* B1 Se3 Tl1 in Cc, No. 9: r²SCAN+SOC (remark: The undoped crystal's own electrons and holes change the coefficient by 10 μV/K or more up to 10¹⁸ per cm³ at 900 K, and the second set's often at heavier doping and lower temperature too. Those values hang on the gap, and on giving electrons and holes the same relaxation time. r2SCAN usually makes a gap too narrow. HSE06 gives these bands a gap of 1.56 eV) undoped Seebeck coefficient (best conducting, 600 K) -799 μV/K, undoped Seebeck coefficient (best conducting, 900 K) -524 μV/K, undoped Seebeck coefficient (second, 600 K) -453 μV/K, undoped Seebeck coefficient (second, 900 K) -316 μV/K, undoped Seebeck coefficient (third, 600 K) 66 μV/K, undoped Seebeck coefficient (third, 900 K) 89 μV/K
* F1 Na5 Nd4 O16 Si4 in I-4, No. 82: r2SCAN isochoric specific heat at 298 K 0.519 J/(g K)
* SeO2 (selenium dioxide) in P42/mbc, No. 135: r²SCAN+rVV10 and r²SCAN strongest infrared line 504 cm-1, strongest infrared line's intensity 581 km/mol, total infrared intensity 2321 km/mol, highest polar longitudinal frequency 945 cm-1
* Ba2GeO4 (barium orthogermanate) in P21/c, No. 14: r2SCAN percent change of axes for 1 percent of volume (a) 0.45, percent change of axes for 1 percent of volume (b) 0.24, percent change of axes for 1 percent of volume (c) 0.24